Compound & Symmetry & Case & Functional & Remark & Result \\
\hline
CaCu$_7$O$_{12}$ & Im$\bar{3}$ & N$_{\mathrm{i}}$ (q = 0), 40-atom cell, chemical potentials of the pure elements & LDA & doubtful: it includes the strain energy of another functional's geometry & formation energy 1.02 eV \\
Cs$_3$Au$_2$Br(110) & P4/mmm & t$_{film}$ = 11.9 Å & PBEsol & - & calculated E$_g$^dir 1.881 eV \\
NbTeBr$_3$ & P2/c & As$_{\mathrm{Te}}$, 1/8 substitution & r2SCAN & doubtful: it includes the strain energy of another functional's geometry & energy of substitution 0.58 eV \\
Fe$_2$C(010) & Pbcm & t$_{film}$ = 9.7 Å & GAM & - & net magnetization 1.34 Bohr magnetons per atom \\
La$_6$CO$_5$(010) & C2/m & t$_{film}$ = 10.9 Å & HSE06 & - & workfunction 2.72 eV \\
CaLaPd4Ge2 & P-6m2 & Al substituting for Ge, 1 in 8 & SG4 & - & density of states within about 0.4 eV of the Fermi energy 0.571 states/eV per atom \\
Pd$_3$InAs & P1 & Hg$_{\mathrm{In}}$ (site 1 of 2), 1/6 substitution & PET-OMAD-S (machine-learned potential) & - & energy of substitution 0.84 eV \\
ordered ScNbFeSi$_{0.5}$Ge$_{1.5}$ & Cm & - & HSE06 & doubtful: it includes the strain energy of another functional's geometry & formation enthalpy -0.35 eV per atom \\
Zr$_2$TiMoSe$_8$ & C2/m & sheet, 1 layer thick & r2SCAN+rVV10 & - & workfunction 5.40 eV \\
TiGa & I4$_1$/amd & - & HSE06 & - & density of states within about 0.2 eV of the Fermi energy 0.506 states/eV per atom \\
GeSH2 & Cm & neutral H vacancy (site 1 of 2), 36-atom cell & rVV10 & - & net μ$_{spin}$ per cell 1 μ_B; largest single-site spin moment (m$_{max}$) 0.239 μ_B \\
VTaCSi & P$\bar{3}$m1 & O$_{\mathrm{C}}$ (next to 6 V), 1/8 substitution & PBEsol+DMFT & - & long-time d-shell moment in the paramagnet (maximum over sites) 0.146 μ_B; largest instantaneous d-electron local moment 1.797 μ_B \\
Ir$_2$PdGa$_3$(101) & P4/mmm & t$_{film}$ = 11.2 Å & PBEsol & - & density of states within about 0.2 eV of the Fermi energy 0.396 states/eV per atom \\
ScGe$_3$(001) & Cmcm & t$_{film}$ = 9.5 Å & TASK & - & calculated energy gap 0.00 eV \\
AgPdPb$_8$ & C222 & - & r2SCAN & - & D$_{calc}$ 10.89 g/cm^3; mean nearest-neighbour distance 2.908 Å; length of lattice vector a 6.825 Å; b-axis lattice constant 12.15 Å; unit-cell edge length c 6.881 Å; average distance from Pd to its 8 nearest neighbors 2.901 Å \\
ordered Cs$_{0.2}$Rb$_{0.8}$I(100) & Immm & t$_{film}$ = 7.8 Å & HSE06 & - & surface formation energy 0.16 J m-2 \\